With DFT-r2SCAN, we obtain for Sc2ZrAgO (space group P4/mmm) a formation energy of -1.34 eV per atom.

Calculations on monoclinic NiSi$_3$ (space group P2$_1$/m) with DFT-r2SCAN yield a formation energy of -0.14 eV per atom.

With DFT-r2SCAN, we obtain for monoclinic Li$_4$ZnCl$_6$ (space group Cc) a formation energy of -1.84 eV per atom.

With DFT-r2SCAN, we obtain for Ba6RuAg (space group P-31c) a formation energy of 0.02 eV per atom.

With DFT-r2SCAN, we obtain for orthorhombic Nb$_2$O$_2$(SO$_4$)$_3$ (space group Pna2$_1$) a formation energy of -1.87 eV per atom.

With r2SCAN+rVV10, we obtain for triclinic BaPu$_2$Cl$_8$ (space group P$\bar{1}$) a formation energy of -2.64 eV per atom.

With r2SCAN+rVV10, we obtain for monoclinic YInSe$_3$ (space group P2$_1$/m) a formation energy of -1.35 eV per atom.

Calculations on monoclinic Ba$_7$Sr$_6$ (space group Cm) with DFT-r2SCAN yield a formation energy of 0.08 eV per atom.